Simulation summary

We ran r2SCAN+rVV10 on Br1 Ga1 Se1 (P2_1/c, No. 14) and found that its formation energy is -0.8 eV atom⁻¹.

We ran r2SCAN meta-GGA on Sc2Ir5GaB2 (scandium iridium gallium boride) (P4/mbm, No. 127) and found that its formation energy is -0.9 eV atom⁻¹.

When B2 Bi1 O6 Sb1 (P1, No. 1) is calculated with r2SCAN meta-GGA, the formation energy is -1.9 eV atom⁻¹.

When RbNiFeF7 (rubidium nickel iron fluoride) (P4mm, No. 99) is calculated with r2SCAN meta-GGA, the formation energy is -2.5 eV atom⁻¹.

When Cr2SiO7 (P1) is calculated with r2SCAN+U, the formation energy is -2.1 eV atom⁻¹.

We ran r2SCAN meta-GGA on MnCuAl intermetallic (I4mm, No. 107) and found that its formation energy is -0.2 eV atom⁻¹.

When orthorhombic Cu2ZnSiS4 is calculated with r2SCAN+rVV10, the formation energy is -0.7 eV atom⁻¹.

When SrN (strontium nitride) (C2/m, No. 12) (NM calculation) is calculated with r2SCAN+rVV10, the formation energy is -0.7 eV atom⁻¹.

We ran r2SCAN+U on KCrHfO4 (Pm) and found that its formation energy is -2.9 eV atom⁻¹.

We ran r2SCAN meta-GGA on Lu2NiSi3 (lutetium nickel silicide) (C222_1, No. 20) and found that its formation energy is -0.8 eV atom⁻¹.

We ran r2SCAN meta-GGA on Br1 F2 Na1 (C2/m, No. 12) and found that its formation energy is -1.8 eV atom⁻¹.

When Zr2Nb5C2 (zirconium niobium carbide) (P4/nmm, No. 129) is calculated with r2SCAN meta-GGA, the formation energy is -0.4 eV atom⁻¹.

We ran r2SCAN meta-GGA on PdPtCuZn (P4/mmm) and found that its formation energy is -0.4 eV atom⁻¹.

We ran HSE06 hybrid DFT on HgBeF4 (mercury beryllium fluoride) (Cmcm, No. 63) and found that its formation energy is -2.4 eV atom⁻¹.

When Cd2Cr3RhTe8 (cadmium chromium rhodium telluride) (C2/c, No. 15) is calculated with r2SCAN meta-GGA, the formation energy is -0.5 eV atom⁻¹.

When BaAgP (barium silver phosphide) (P-6m2, No. 187) is calculated with DFT (PBEsol), the formation energy is -0.8 eV atom⁻¹.

When C4 O2 S4 (P2_1/c, No. 14) is calculated with HSE06+D3, the formation energy is -0.1 eV atom⁻¹.

When AgSrO2 (silver strontium oxide) (C2/m, No. 12) is calculated with r2SCAN meta-GGA, the formation energy is -1.6 eV atom⁻¹.

When Sr2AlOsO6 (strontium aluminum osmium oxide) (C2, No. 5) is calculated with r2SCAN+rVV10, the formation energy is -2.7 eV atom⁻¹.

We ran r2SCAN meta-GGA on U3BN3 (P2/m) and found that its formation energy is -1.1 eV atom⁻¹.

We ran DFT (PBEsol) on CeThN3 (cerium thorium nitride) (C2/m, No. 12) and found that its formation energy is -1.4 eV atom⁻¹.

When Cl1 O3 Sr2 Tl1 (P-6m2, No. 187) is calculated with r2SCAN meta-GGA, the formation energy is -2.3 eV atom⁻¹.

We ran r2SCAN meta-GGA on K3Cu2FeO4 (potassium copper iron oxide) (P4_2/n, No. 86) and found that its formation energy is -1.2 eV atom⁻¹.

When Nb6IrSi (C2) is calculated with r2SCAN meta-GGA, the formation energy is -0.3 eV atom⁻¹.